## glassy InGaZnO₄, O atom (bonded to 1 In, 2 Ga and 1 Zn; 2.71 Å from the defect) at an O vacancy (charge 0; the missing O was bonded to 3 In and 1 Ga; nearest metals Ga at 1.8 Å, In at 2.0 Å, In at 2.3 Å, In at 2.6 Å and Ga at 3.6 Å)
r2SCAN results
remark: such values missed their lab check; a learned potential made the glass; it may ionize in a larger cell
¹⁷O quadrupole coupling constant (C_Q): -1.90 MHz
η_Q: 0.62